formula  space group  system  measured  functional  result
Cd4SSe2Te  P3m1, #156  ordered P3m1 structure with 30% unlike-atom pairs  -  PET-MAD-S 1.6 (machine-learned potential)  total energy minus that of the P3m1 configuration in which 40% of pairs are unlike 0.122 meV per atom
Al2PAs  R3m, #160  +1.5% equibiaxial strain in (0001)  -  MACE-MPA-0 (machine-learned potential)  V/N 22.4 A^3/atom
B20 MnSi  -  uniaxial [111] strain of -1.6%  unstrained MnSi (cubic B20, P213): ordered moment = 0.4 μB (for Mn, helimagnetic ordered state)  GGA-PBE  average DOS within approximately ±0.2 eV of the Fermi level 0.670 states/eV per atom; spin polarization ratio near the Fermi energy -32.59 %; maximum site-projected spin moment 0.902 Bohr magnetons
Ta2SiS2  -  sheet  -  PBE+rVV10L  calculated band-gap energy 0.00 eV